With Stillinger-Weber (force field), we obtain for ZnHgCdTe₃ in P3m1, #156 an arithmetic mean of the Voigt and Reuss shear moduli of 17.92 GPa, a Hill-averaged Young's modulus of 47.63 GPa, a c11 of 76.80 GPa, a c12 of 35.66 GPa, a c13 of 30.83 GPa and a c33 of 70.64 GPa.
With PET-MAD-S 1.6 (machine-learned potential), we obtain for AlGaNP in Pmm2, #25 an arithmetic mean of the Voigt and Reuss shear moduli of 70.98 GPa, a Hill-averaged Young's modulus of 178.7 GPa, a VRH Poisson's ratio of 0.259, a Vickers hardness (empirical model) of 10.72 GPa, an isotropic aggregate VP of 7.483 km s⁻¹ and a vt (polycrystal) of 4.267 km s⁻¹.
Calculations on CdPbSSe in P4/mmm, #123 with SevenNet-l3i5 (machine-learned potential) yield an arithmetic mean of the Voigt and Reuss shear moduli of 26.50 GPa, a Hill-averaged Young's modulus of 68.83 GPa, a c11 of 87.69 GPa, a c12 of 52.10 GPa, a c13 of 26.46 GPa and a c33 of 128.7 GPa.
With PET-MAD-S 1.6 (machine-learned potential), we obtain for B6AlP7 in R3m an arithmetic mean of the Voigt and Reuss shear moduli of 118.1 GPa, a Hill-averaged Young's modulus of 280.7 GPa, a c11 of 312.6 GPa, a c12 of 56.41 GPa, a c13 of 62.33 GPa and a c33 of 370.2 GPa.
Calculations on Na4Au2SbAs in Amm2 with PET-MAD-S 1.6 (machine-learned potential) yield an arithmetic mean of the Voigt and Reuss shear moduli of 13.23 GPa and a Hill-averaged Young's modulus of 33.93 GPa.
With GFN1-xTB (tight binding), we obtain for Al₄P₂AsSb in Cm, #8 an arithmetic mean of the Voigt and Reuss shear moduli of 27.98 GPa and a Hill-averaged Young's modulus of 74.05 GPa.
Calculations on Pb₃FeS₄ in Cmmm, #65 with SevenNet-0 (machine-learned potential) yield an arithmetic mean of the Voigt and Reuss shear moduli of 21.89 GPa, a Hill-averaged Young's modulus of 58.28 GPa, a VRH Poisson's ratio of 0.331, an isotropic aggregate VP of 3.514 km s⁻¹, a vt (polycrystal) of 1.764 km s⁻¹ and a Debye characteristic temperature from elastic data of 204.8 K.
With PET-OMat-S (machine-learned potential), we obtain for TaCrN2 in Pmm2 an arithmetic mean of the Voigt and Reuss shear moduli of 183.7 GPa, a Hill-averaged Young's modulus of 452.8 GPa, a VRH Poisson's ratio of 0.233, an isotropic aggregate VP of 6.829 km s⁻¹, a vt (polycrystal) of 4.031 km s⁻¹ and a Debye characteristic temperature from elastic data of 626.0 K.